Simulation summary

With HSE06, we obtain for Au in P6/mmm a DOS near E_F (about ±0.4 eV) of 0.213 states/eV per atom.
With r2SCAN, we obtain for YLuCr2O8 in I-4m2 (1 + 1 superlattice) a DOS near E_F (about ±0.4 eV) of 0.358 states/eV per atom, a degree of spin polarisation around E_F of 99.95 % and a max. atomic spin moment m_s of 1.030 μ_B.